Calculated properties

Crystal, Space group, Case, Theory, Result
rhombohedral Ba2OS, "R-3m, #166", -, MGGAC, computed smallest direct gap 2.743 eV
Cs2SrF4, I4/mmm, -0.5% biaxial strain in the (001) plane, HSE06, "computed smallest direct gap 7.676 eV; energy relative to the unstrained cell 0.258 meV/atom; mean in-plane stress, positive in tension -0.341 GPa"
tetragonal Ba2STe, "P4/mmm, #123", -, DD-RSH-CAM, computed smallest direct gap 2.939 eV
triclinic Be2Al2Si2P5N, "P1, #1", -2.4% uniaxial strain along [100], M08-HX, computed smallest direct gap 4.047 eV